Computed values

r²SCAN+SOC predicts that a tungsten substitutional on zirconium (W_Zr) in tetragonal ZrAgZn2 [P4/mmm] (sublattice concentration 1/8) has a density of states within about 0.4 eV of the Fermi level of 0.476 states/eV per atom.
HSE06+D3(BJ) gives trigonal Pt3TeSSe4 [P3m1] (remark: doubtful: it relaxed to a cell whose proportions differ from the given one's by over 8%) a density of states within about 0.4 eV of the Fermi level of 0.210 states/eV per atom.
DFT-HSE06 predicts that LuFeO3 orthoferrite(001) surface (d_slab = 10.1 Å) has an ionization energy of 5.57 eV.
DFT-PBEsol predicts that a neutral sulfur antisite on the mercury site (S_Hg) (site 1 of 3) in monoclinic HgZnS2 [Pm] (24-atom cell, μ_i = μ_i(pure element)) has a formation energy of 1.45 eV.
r²SCAN+D3(BJ)-ATM gives the (100) surface of LaAgOSe [P4/nmm] (10.2 Å film) a calculated smallest direct gap of 1.209 eV.
DFT-r2SCAN predicts that a neutral germanium vacancy (V_Ge) (site 1 of 3) in orthorhombic Ti3Nb3Ge4 [Amm2] (40 atoms per supercell) has a mean outward shift of the defect site's first shell of neighbours of -0.011 Å and a largest shift of a host atom of 0.154 Å.
HISS predicts that tetragonal V3Cr [P4/mmm] has a volume of 12.4 Å³ per atom.
DFT-HSE06 gives Mg4ZnHg3F8 [R-3m] (remark: doubtful: it includes the strain energy of another functional's geometry) a formation energy of -2.60 eV per atom.
r²SCAN+D3(BJ) gives a neutral indium vacancy (V_In) (site 4 of 4) in orthorhombic In4Al2P3As3 [Pmm2] (24-atom cell, μ_i = μ_i(pure element)) a formation energy of 3.22 eV.
DFT-PBEsol gives orthorhombic AlInS2 [Pmn2_1] a mean distance from Al to its 4 nearest neighbours of 2.402 Å.
DFT-PBEsol predicts that orthorhombic Ti3Ir(010) surface [Immm] (d_slab = 8.8 Å) has a surface energy of 2.28 J/m².
DFT-r2SCAN predicts that trigonal LiLaAg2P2(10-10) surface [P-3m1] (d_slab = 14.8 Å) has an ionization energy of 4.62 eV.
WC gives orthorhombic Cs2CaI3Cl [Immm] a formation energy of -2.10 eV per atom.
DFT-r2SCAN predicts that a (11-20) surface slab of K2CuCoH6 (slab thickness of about 11 Å, indexed in the ordered cell, H atoms nearest the surface replaced with Cl) has an electron affinity of 4.68 eV.
v2-sregTM predicts that a neutral N interstitial in Pt2Pd5Al [Pbam] (32-atom cell) has a density of states within about 0.4 eV of the Fermi level of 0.896 states/eV per atom.
DFT (LDA) gives tetragonal CaIrNiP2 [I-4m2] (remark: doubtful: it includes the strain energy of another functional's geometry) a formation energy of -0.88 eV per atom.